Q: What does HSE06 give for Ge2MnO6 (P42/mnm)?
A: The calculated direct band gap is 3.20 eV and the calculated SOC-corrected band gap is 3.00 eV.

Q: What does HSE06 give for double perovskite AlCa2O6Ta?
A: The calculated direct band gap is 5.97 eV and the calculated SOC-corrected band gap is 5.80 eV.

Q: What does HSE06 give for F12Li6PbZn (R-3)?
A: The calculated direct band gap is 4.55 eV and the calculated SOC-corrected band gap is 4.44 eV.

Q: What does HSE06 give for La2STe2 (Cmc21)?
A: The calculated direct band gap is 1.86 eV.

Q: What does r²SCAN give for CoLa2O6Sc (P21/c)?
A: The calculated direct band gap is 2.12 eV.

Q: What does HSE06 give for O6PbSi2 (P-31m)?
A: The calculated direct band gap is 2.94 eV and the calculated SOC-corrected band gap is 2.77 eV.

Task: estimate the HSE06 result for PbTa2N2Cl6 (C2/m).
Answer: calculated direct band gap 3.39 eV and calculated SOC-corrected band gap 3.21 eV

Task: estimate the HSEsol result for Cu3KO6Zr2 (C2/m).
Answer: calculated direct band gap 3.59 eV, calculated SOC-corrected band gap 3.55 eV, density 4.88 g cm⁻³ and ΔE vs. competing phases 48 meV/atom

Task: estimate the HSE06 result for IrAlSi (Cmce).
Answer: calculated direct band gap 0.38 eV

Task: estimate the HSE06 result for ZnB2O4 (R-3).
Answer: calculated direct band gap 7.17 eV

Q: What does HSE06 give for HgMo4S8 (Cmc21)?
A: The calculated direct band gap is 1.12 eV and the calculated SOC-corrected band gap is 1.10 eV.

Task: estimate the r²SCAN result for CaGaInO4 (Pnma).
Answer: calculated direct band gap 2.86 eV

Q: What does HSE06 give for BeCdPo2 (I-42d)?
A: The calculated direct band gap is 1.12 eV and the calculated SOC-corrected band gap is 0.28 eV.

Experiment gives MgAl2O4 (spinel, Fd-3m) a density of 3.59 g/cm³ (ceramic).
Q: What does HSE06 give for magnesium aluminate (R3m)?
A: The calculated direct band gap is 7.05 eV, the density is 3.58 g cm⁻³ and the ΔE vs. competing phases is 9 meV/atom.

Q: What does r2SCAN+rVV10 give for ordered K0.5Li0.5SrOF2 (Cmc21)?
A: The calculated direct band gap is 2.99 eV.

Q: What does HSE06 give for CuErO4Zn2 (P-3m1) (remark: 4f levels left out)?
A: The calculated direct band gap is 3.53 eV.

Task: estimate the HSE06 result for CuLi11Mo6O24 (P1).
Answer: calculated direct band gap 3.59 eV, calculated SOC-corrected band gap 3.53 eV, density 3.17 g cm⁻³ and ΔE vs. competing phases 5 meV/atom

Q: What does HSE06 give for Ge23Hg3 (Pm-3n)?
A: The calculated direct band gap is 1.52 eV and the calculated SOC-corrected band gap is 1.04 eV.

Task: estimate the HSE06 result for CsRhGeSeS3 (R-3).
Answer: calculated direct band gap 2.20 eV and calculated SOC-corrected band gap 2.08 eV

Task: estimate the HSE06 result for BaS4Ta2 (Pbcm).
Answer: calculated direct band gap 1.05 eV

Q: What does HSE06 give for Cl3LiMg (R3c)?
A: The calculated direct band gap is 6.81 eV.

Q: What does HSE06 give for Mg4Ni3O9Zn2 (Fm-3m)?
A: The calculated direct band gap is 4.44 eV, the density is 5.43 g cm⁻³ and the ΔE vs. competing phases is 35 meV/atom.

Task: estimate the HSE06 result for ordered MgGe0.5Si0.5N2 (Pc).
Answer: calculated direct band gap 5.12 eV

Task: estimate the r²SCAN result for pseudowollastonite-type BaGeO3 (C2/c).
Answer: calculated direct band gap 4.34 eV